First-principles data

compound & symmetry & method & remark & result \\
\hline
orthorhombic CaLaAl$_{3}$O$_{7}$ & Cmm2, no. 35 & r²SCAN & signs depend on the cell's orientation & bare electronic contribution to r$_{51}$ -0.07 pm/V; bare electronic contribution to r$_{42}$ 0.08 pm/V; bare electronic contribution to r$_{23}$ 0.08 pm/V; bare electronic contribution to r$_{33}$ -0.04 pm/V; bare electronic contribution to r$_{13}$ -0.07 pm/V \\
Cu4Ga3AlSe8 & P1 & r²SCAN & signs depend on the cell's orientation & bare electronic contribution to r$_{21}$ 1.99 pm/V; bare electronic contribution to r$_{31}$ -1.93 pm/V; bare electronic contribution to r$_{62}$ 1.99 pm/V; bare electronic contribution to r$_{53}$ -1.94 pm/V; bare electronic contribution to r$_{63}$ 1.39 pm/V; bare electronic contribution to r$_{41}$ 1.40 pm/V \\